Computed values

* the reaction SiClN(CH3)2* → N(CH3)2* + SiCl* on Si-terminated Mo3Si(110): harmonic transition-state theory on r2SCAN+rVV10//rev-vdW-DF2 (remark: the same calculation in rev-vdW-DF2 missed its lab check on barriers) log10 k_fwd (s⁻¹) at 200 °C 5.9, log10 k_fwd (s⁻¹) at 300 °C 7.1, log10 k_fwd (s⁻¹) at 400 °C 8.0, log10 of the site-normalized backward rate constant in s⁻¹ at unit coverages, 300 °C 9.3
* gallium monoarsenide (space group F-43m), C substituting for As at the Ga core of the Lomer edge dislocation, Burgers vector 1/2⟨110⟩, line along ⟨110⟩, glide plane (001), core structure: 5/7 ring, one defect per 16.0 Å of line: HSE06 on r2SCAN geometries (remark: not checked against measurements; the crystal between the cell's cores is strongly sheared) thermodynamically stable defect charge state at the core, E_F at 47% of the band gap above the VBM -1 e, lowest-formation-energy charge state in the bulk crystal, E_F − E_V = 47% of E_g -1 e
* bare Ru(0001), (1-ethyl-1,4-cyclohexadiene)(ethylbenzene)ruthenium adsorbed on a full inhibitor layer of butanethiol (bound by BuSH → C4H9S* + ½ H2; 5.7 per nm²), 1.57 nm² cell: rev-vdW-DF2//r2SCAN+rVV10 (remark: not checked against measurements) ΔE_ads for the molecularly adsorbed state (negative = stable) -0.50 eV
* Si(100)-2×1:H, with a single H on every dimer atom, methoxo(methyl)bis(methylcyclopentadienyl)hafnium adsorbed, 1.18 nm² surface unit cell, gas-phase pressure of 10 Pa: transition-state theory on r2SCAN+rVV10 (remark: not checked against measurements) log10(θ) at adsorption-desorption equilibrium for the intact molecule, 250 °C, reactions ignored -9.1
* a-SiO2 (4.1 OH/nm²), reaction O-[C3H9Si]* + Ru(EtCp)2 → O-Ru(EtCp)* + [C3H9Si]EtCp (Ru(EtCp)2 = bis(ethylcyclopentadienyl)ruthenium) at a full inhibitor layer of (diethylamino)trimethylsilane (bound by SiMe3(NEt2) + H* → SiC3H9* + C4H11N; 2.8 per nm²), 1.45 nm² surface unit cell, gas-phase pressure of 10 Pa: transition-state theory on ωB97M-V//r2SCAN+rVV10 (remark: not checked against measurements; a structure isn't fully relaxed; from a constrained structure, not a true saddle; one patch of a glass that a learned potential made; the final products' energy is unknown; the slab has a lower form; with estimated vibrations) log10(net TOF / s⁻¹) at 150 °C, without competing reactions -30.0, log10(net TOF / s⁻¹) at 250 °C, without competing reactions -24.9, log10(net TOF / s⁻¹) at 350 °C, without competing reactions -21.4
* SnF4(001), reaction SnCl2* + F* + SiCl4(g) → SnCl3* + SiFCl3(g) at a top Sn atom (originally bonded to 6 F), 1.65 nm² cell: r2SCAN+rVV10 (remark: not checked against measurements; a state may be metastable) energy of reaction for ligand uptake -0.09 eV
* rutile TiO2 with 1 La for Ti and 1 Sb for Ti in 8 formula units, lowest arrangement found, stress-free, space group C2, the ideal rutile cell's axes a ≤ b: r2SCAN+rVV10 (remark: not checked against measurements; the rutile cell is partly reconstructed; functionals give different forms of the rutile cell; undoped rutile TiO2 comes out much too soft; includes local shifts around the defects) average polar displacement of Ti along a 0.008 Å, mean Ti polar displacement along the b axis 0.008 Å, average c-axis polar displacement of titanium atoms 0.000 Å
* interstitial C at the Σ11 (113)[1-10] symmetric tilt grain boundary in fluorite CoSi2, 1.07 solute atoms/nm²: LAK + Landauer transport (remark: the same calculation in r2SCAN missed its lab check on pure metals' clean boundaries; may not be converged) solute-induced increase in specific grain boundary resistance 0.090 fΩ m², Sharvin-corrected specific resistance 2.16 fΩ m², average electron reflection coefficient 63.1 %, Landauer conductance per unit cross-sectional area 0.2928 ×10¹⁵ S/m²
* fluorine-on-oxygen substitutional defect in InGaZnO4 (amorphous), original O-site coordination: 1 Ga + 2 Zn at 1.83, 1.93 and 1.96 Å, respectively: DD-PBE0 (remark: a learned potential made the glass; not checked against measurements; one site in one model) energy of reaction of ½F2 with the oxygen vacancy of charge 0 to give a filled site of charge +1 (Fermi level at the bottom of the conduction band, negative if energetically favourable) -3.92 eV, energy of reaction of ½F2 with the oxygen vacancy of charge +2 to give a filled site of charge +1 (Fermi level at the bottom of the conduction band, negative if energetically favourable) -4.10 eV
* chlorinated monoclinic HfO2(-111), with 9.2 Cl per nm², reaction HfH* + 3 Cl* → Hf vacancy + HfHCl3(g) at a top Hf atom (originally bonded to 4 O and 3 Cl), 1.31 nm² cell: RPBE//r2SCAN+rVV10 (remark: not checked against measurements; includes the strain of a crowded layer; may include a rearrangement of the surface) energy change on desorption of the etch product -0.71 eV
* α-quartz germanium(IV) oxide (space group P3121), C dopant on a Ge site (CGe): r²SCAN (remark: this charge state isn't settled) d_NN(C–O) at q = +3 1.28 Å, displacement of C from the lattice site in charge state +3 0.68 Å, d_NN(C–O) at q = +2 1.27 Å, displacement of C from the lattice site in charge state +2 0.81 Å, d_NN(C–O) at q = +1 1.28 Å, displacement of C from the lattice site in charge state +1 0.68 Å
* the gas-phase dissociative electron attachment e⁻ + AsS2 → AsS⁻ + S: B2GP-PLYP-D3(BJ)//ωB97X-D3(BJ) (remark: not checked against measurements) thermodynamic energy threshold E_thr at 0 K 1.01 eV
* gaseous VO(OH)3, name: trihydroxooxovanadium: CCSD(T)//ωB97X-D3(BJ) (remark: not checked against measurements) first adiabatic ionization energy 11.08 eV
* SiF2 adsorbed on Si-terminated NbSi2(10-12): rev-vdW-DF2 (remark: this method missed its lab check on binding energies) ΔG of adsorption at 200 °C and a pressure of 10 Pa, harmonic adsorbate model -0.55 eV, ΔG of adsorption at 300 °C and a pressure of 10 Pa, harmonic adsorbate model -0.30 eV, ΔG of adsorption at 400 °C and a pressure of 10 Pa, harmonic adsorbate model -0.06 eV
* 4H-SiC (space group P63mc), B on Si's site, 4H polytype, charge 0, spin 1/2, on the hexagonal site of Si, about Cs symmetry, nucleus: Si with 4 C at 1.86 to 1.89 Å, 1.86 Å from the atom with the most spin, mean of 2 alike: DD-PBE0 on HSE06 geometries (remark: the isotropic part lacks core polarization) Fermi-contact hyperfine coupling a for silicon-29 24.5 MHz, ²⁹Si anisotropic hyperfine parameter b (with A∥ = a + 2b) 0.58 MHz
* the gas-phase reaction InCl2(NHMe) → InCl2 + NHMe: PBE0-D3(BJ) (remark: not checked against measurements) bond dissociation energy at 298 K (as an enthalpy) 240.0 kJ mol⁻¹, ΔS_rxn at 298 K and 1 bar 168 J/(mol K)
* monoclinic ZrO2 (P21/c) with compensating vacancies on 1.56% of the O sites and 6.25 cat.% Y successively filling adjacent cation planes perpendicular to the b axis of the polar phase, fully relaxed Zr30Y2O63 supercell: GGA-PBEsol (remark: not checked against measurements) calculated band gap (counting any defect levels) 3.5 eV
* ionizing electron–OCH2CF3 collision producing CF3 + HCHO⁺ + 2e in the gas phase, parent molecule: 2,2,2-trifluoroethoxyl radical: PBE0-D3(BJ)//ωB97X-D3(BJ) (remark: not checked against measurements) thermodynamic energy threshold E_thr at 0 K 11.60 eV
* previously adsorbate-free (100) face of MgO loaded with 8.5 HF per square nanometer, A = 1.41 nm² per surface cell: r2SCAN+rVV10 (remark: a rebuilt layer, which a real surface needn't reach) average Bader charge before modification on lifted surface Mg bonded to 3 added F 1.74 e, ⟨q_Bader⟩ after modification, lifted surface Mg bonded to 3 added F 1.77 e, mean intact Mg–O back-bond length prior to modification for a raised surface Mg atom that binds 3 added F 2.098 Å, mean intact Mg–O back-bond length after modification for a raised surface Mg atom bound to 3 added F 2.064 Å
* the gas-phase dissociative ionization e⁻ + IrF2(OH) → IrF2⁺ + OH + 2 e⁻: B2GP-PLYP-D3(BJ)//ωB97X-D3(BJ) (remark: not checked against measurements) thermodynamic energy threshold E_thr at 0 K 13.16 eV
* molybdenum (space group Im-3m), interstitial S (S(i)): r²SCAN relaxation volume in a 216-site supercell 19.6 Å³, minimum interatomic distance between the defect atom and Mo 2.14 Å, Bader net charge of the sulfur atom forming the defect -1.26 e
* elementary step SiClCH2CHCH2* → SiCH2CHCH2* + Cl* on the Si-terminated (011) surface of PtSi (axes b < a < c): RPBE//rev-vdW-DF2 (remark: not checked against measurements) reaction energy at infinite separation of the adsorbed species -0.32 eV
* reaction TiCl4(g) + 4/3 Si3H8(g) → TiSi2(s) + 2 SiCl2(g) + 16/3 H2(g): r2SCAN+rVV10//rev-vdW-DF2 (remark: this method missed its lab check, putting depositions too far uphill) E_elec(products) − E_elec(reactants) 2.93 eV, reaction free energy ΔG(T = 200 °C, p_i = 1 bar for each gas) -0.01 eV, reaction free energy ΔG(T = 300 °C, p_i = 1 bar for each gas) -0.55 eV, reaction free energy ΔG(T = 400 °C, p_i = 1 bar for each gas) -1.10 eV
* germanium, Ge vacancy (VGe), defect charge 0, lattice constants taken from experiment: r²SCAN (remark: the ground state's spin is unsure) Q_Ge (Bader, single atom at r = 2.0 Å from the defect centre) 0.03 e, avg. Bader charge (3 Ge sites, 2.1 Å from defect center) 0.05 e, avg. Bader charge (12 Ge sites, 3.9 Å from defect center) -0.01 e, Q_Ge (Bader, single atom at r = 4.7 Å from the defect centre) -0.01 e